With DFT (r2SCAN), we obtain for Ni3Co (space group No. 187) a lattice constant a of 2.460 angstrom and a cell length c of 8.072 angstrom. With DFT (LDA), we obtain for Bi2ScSeS3Cl (space group No. 8) (remark: doubtful: it includes the strain energy of another functional's geometry) a formation enthalpy of -1.15 eV/atom. Calculations on Al2PAs (space group No. 166) with optB88-vdW yield an electronic density of states near the Fermi level (within about 0.4 eV) of 0.324 states/eV per atom. Calculations on Ga2In3Mg4 (space group No. 12) with DFT-PBEsol yield a formation enthalpy of -0.10 eV/atom. With DFT-PBEsol, we obtain for Pt_{Ag}^{0} in AgPt6Zr (space group No. 123) (supercell size: 32 atoms) an electronic density of states near the Fermi level (within about 0.4 eV) of 0.806 states/eV per atom. Calculations on the (100) surface of CaRhGeSi2 (space group I4mm) (6.2 Å film) with WC (remark: doubtful: it includes the strain energy of another functional's geometry) yield a specific surface energy of 1.11 J/m2. Calculations on Al2TeS (space group P4/mmm) with vdW-DF-cx yield a volume of 21.8 Å³ per atom. Calculations on the (101) surface of NbMoN (space group P4/nmm) (11.4 Å film) with optB88-vdW yield an electronic density of states near the Fermi level (within about 0.2 eV) of 0.525 states/eV per atom.